ωB97M-V//ωB97X-D3(BJ) run on gas-phase ion-pair formation e⁻ + PMe2(iPr) → PMe2⁻ + iPr⁺ + e⁻ (remark: not checked against measurements) finished: thermodynamic energy threshold E_thr at 0 K = 9.56 eV
PBE0-D3(BJ)//ωB97X-D3(BJ) run on gas-phase ion-pair formation e⁻ + Mo(Me-amd)2 → Mo(Me-amd)⁺ + Me-amd⁻ + e⁻, Me-amd: N,N'-dimethylacetamidinato (remark: not checked against measurements) finished: thermodynamic energy threshold E_thr at 0 K = 8.33 eV
r²SCAN-D4//ωB97X-D3(BJ) run on gas-phase dissociative ionization e⁻ + Ni(OH)(Me-amd) → Ni(Me-amd) + OH⁺ + 2 e⁻, Me-amd: N,N'-dimethylacetamidinato (remark: not checked against measurements) finished: thermodynamic energy threshold E_thr at 0 K = 17.10 eV
ωB97M-V//ωB97X-D3(BJ) run on gas-phase dissociative ionization e⁻ + LaCl2(NEtMe) → LaCl2 + NEtMe⁺ (rearranged) + 2 e⁻ (remark: not checked against measurements) finished: thermodynamic energy threshold E_thr at 0 K = 9.03 eV